First-principles data

Q: What does r2SCAN+rVV10 give for an amorphous solid of 55.0% N, 45.0% Si by atoms, at 2.8 g/cm³ (remark: a learned potential made the glass; this method failed its lab check; its conductivities tend to be low)?
A: The Allen-Feldman thermal conductivity at 100 K is 0.515 W m⁻¹ K⁻¹, the Allen-Feldman thermal conductivity at 150 K is 0.836 W m⁻¹ K⁻¹, the Allen-Feldman thermal conductivity at 200 K is 1.08 W m⁻¹ K⁻¹, the Allen-Feldman thermal conductivity at 250 K is 1.26 W m⁻¹ K⁻¹, the Allen-Feldman thermal conductivity at 400 K is 1.58 W m⁻¹ K⁻¹ and the Allen-Feldman thermal conductivity at 500 K is 1.68 W m⁻¹ K⁻¹.

Q: What does r2SCAN+rVV10 give for amorphous 43.9In2O3-28.8SiO2-27.3MgO (mol%) (remark: a learned potential made the glass; this method failed its lab check; its conductivities tend to be low)?
A: The Allen-Feldman thermal conductivity at 600 K is 0.801 W m⁻¹ K⁻¹.